Simulation summary

Task: estimate the PBE+D3(BJ) result for In3Se2S in Cm (-1% biaxial strain in the (100) plane).
Answer: longest distance from In to its first shell of neighbours 2.793 Å and strain normal to the (100) plane 0.648 %

Q: What does r2SCAN meta-GGA give for AgInSn2 in P-6m2, hexagonal (remark: doubtful)?
A: The longest distance from In to its first shell of neighbours is 3.226 Å.

Q: What does DFT (PBE) give for YZnIn in Imma, orthorhombic (ε_[010] = -3%, uniaxial)?
A: The longest distance from In to its first shell of neighbours is 3.382 Å and the mean transverse strain is 0.813 %.

Task: estimate the DFT (PBEsol) result for Sc2In3AlN6 in Amm2 (-1.5% uniaxial strain along [010]).
Answer: longest distance from In to its first shell of neighbours 2.479 Å and mean transverse strain 0.462 %

Q: What does r2SCAN meta-GGA give for Au4CuIn2Sn in Pmm2, orthorhombic (pressure: 16 GPa)?
A: The longest distance from In to its first shell of neighbours is 3.714 Å and the change in volume is -13.02 %.

Task: estimate the DFT (PBEsol) result for In5Al2N7 in C2, monoclinic (-0.8% biaxial strain parallel to (001)).
Answer: longest distance from In to its first shell of neighbours 2.166 Å and strain normal to the (001) plane 0.819 %

Task: estimate the DFT (PBE) result for YSc2In3N6 in Cm, monoclinic (+1.2% biaxial strain parallel to (001)).
Answer: longest distance from In to its first shell of neighbours 2.433 Å and strain normal to the (001) plane -1.104 %

Task: estimate the DFT (PBE) result for InGaBSb3 in Cm, monoclinic (ε_[010] = +2%, uniaxial).
Answer: longest distance from In to its first shell of neighbours 2.863 Å and mean transverse strain -0.394 %

Q: What does r2SCAN meta-GGA give for In5GaAl2N8 in Cm, monoclinic (-2.4% biaxial strain parallel to (001))?
A: The longest distance from In to its first shell of neighbours is 2.217 Å and the strain normal to the (001) plane is 1.933 %.

Q: What does DFT (PBE) give for AlIn2GaN2As2 in P2, monoclinic (ε_[010] = -0.8%, uniaxial)?
A: The longest distance from In to its first shell of neighbours is 2.558 Å and the mean transverse strain is 0.308 %.

Q: What does DFT (PBE) give for Mg2AuIn in Pmm2 (+1% biaxial strain in the (010) plane)?
A: The longest distance from In to its first shell of neighbours is 3.496 Å and the strain normal to the (010) plane is -0.724 %.

Task: estimate the DFT (PBEsol) result for InGaSb2 in Pmmn, orthorhombic (remark: doubtful).
Answer: longest distance from In to its first shell of neighbours 3.401 Å

Task: estimate the DFT (PBEsol) result for In3AlP2As2 in Cm (-2% biaxial strain in the (001) plane).
Answer: longest distance from In to its first shell of neighbours 2.652 Å and strain normal to the (001) plane 1.846 %

Q: What does DFT (PBEsol) give for InBi in Pmmn, orthorhombic (-1% biaxial strain parallel to (001))?
A: The longest distance from In to its first shell of neighbours is 3.401 Å and the strain normal to the (001) plane is 0.901 %.

Q: What does rev-vdW-DF2 give for InGaCl2Br2 in C2/m, monoclinic (+2% biaxial strain parallel to (100))?
A: The longest distance from In to its first shell of neighbours is 3.776 Å and the strain normal to the (100) plane is -1.942 %.

Q: What does r2SCAN meta-GGA give for AuAg2CuIn12 in Pmm2, orthorhombic (pressure: 0.5 GPa)?
A: The longest distance from In to its first shell of neighbours is 3.341 Å and the change in volume is -0.941 %.